DFT results

Formula & Symmetry & System & Theory & Remark & E_form [eV] \\
\hline
CsCl-type RuSi & Pm-3m & neutral Si-on-Ru antisite, 32-atom cell, Si-rich & DFT-PBE & - & 2.89 \\
aluminum & - & neutral carbon interstitial (C_i), 36-atom cell, from the pure elements & DFT-PBE & doubtful: it includes the strain energy of another functional's geometry & 1.52 \\
Al2NP & R3m & neutral hydrogen interstitial (H_i), 28-atom cell, from the pure elements & DFT-PBEsol & - & 0.66 \\
CdSnTe2 & R-3m & neutral tin self-interstitial (Sn_i), 28-atom cell, from the pure elements & DFT-PBEsol & - & 1.72 \\
hexagonal lanthanum oxide & - & neutral missing oxygen atom (V_O) (4-fold site), 30-atom cell, La-rich & DFT-PBEsol & - & 0.81 \\
O3-RhNaO2 & - & neutral hydrogen interstitial (H_i), 28-atom cell, from the pure elements & DFT-PBE & doubtful: it includes the strain energy of another functional's geometry & 1.60 \\
EuY2Se4 & I-42d & neutral Eu vacancy, 28-atom cell, from the pure elements & PET-OMat-S (machine-learned potential) & - & 3.63 \\
ordered In0.5Ga0.25Al0.25N & P3m1 & neutral missing gallium atom (V_Ga), 32-atom cell, from the pure elements & DFT-PBE & - & 6.56 \\
GaAl2PAs2 & P3m1 & neutral Al vacancy (next to 1 As and 3 P), 24-atom cell, from the pure elements & DFT (LDA) & doubtful: it includes the strain energy of another functional's geometry & 4.60 \\
InZr2C MAX phase & P63/mmc & neutral missing indium atom (V_In), 32-atom cell, from the pure elements & PET-OMAD-S (machine-learned potential) & - & 2.40 \\
Nb4GaSe8 & F-43m & neutral gallium self-interstitial (Ga_i), 26-atom cell, from the pure elements & DFT-PBE & - & 1.49 \\
silica & Fddd & neutral missing silicon atom (V_Si), 36-atom cell, Si-rich & PBE+D3(BJ) & doubtful: it includes the strain energy of another functional's geometry & 15.96 \\
ordered HfS0.5SeTe0.5 & P3m1 & neutral tellurium on the sulfur site (Te_S), under +1.2% of biaxial strain in the (0001) plane (on the ordered crystal's own axes), 24-atom cell, from the pure elements & LAK & doubtful: it includes the strain energy of another functional's geometry & 2.00 \\
Al2CuNi & P4/mmm & neutral aluminum on the nickel site (Al_Ni), 32-atom cell, from the pure elements & DFT-PBE & - & 2.46 \\
NbMoS2Se2 & P-6m2 & neutral Se-on-Mo antisite, 24-atom cell, from the pure elements & DFT-PBE & doubtful: it includes the strain energy of another functional's geometry & 5.09 \\
VTaTi2Si4 & Pmm2 & neutral missing tantalum atom (Va_Ta), 32-atom cell, from the pure elements & PET-OMat-S (machine-learned potential) & - & 1.55 \\